Simulation summary

| compound | system | method | remark | result |
|---|---|---|---|---|
| adsorbate-free GaAs(110) | reaction Zn (adatom) + Ga (top layer) → Zn (top layer) + Ga (adatom) (an adatom's exchange into the top layer), 1.35 nm² cell | r2SCAN+rVV10 | - | Bader charge of reacting Zn (TS) 0.47 e; Bader charge of reacting Ga (TS) 0.36 e |
| amorphous InGaZnO₄ with no adsorbates or capping groups | etch step CF4(g) → CF3 (on 1 O) + F (on 1 Ga and 1 Zn) (CF4 breaking its C-F bond), 1.16 nm² cell | r2SCAN+rVV10 | one patch of a glass that a learned potential made; charges from the smooth valence density | QTAIM charge of the reacting Zn atom in the transition state 1.33 e; QTAIM charge of the reacting O atom in the transition state -1.09 e; QTAIM charge of the reacting C atom in the transition state 2.39 e; QTAIM charge of the reacting F atom in the transition state -0.69 e |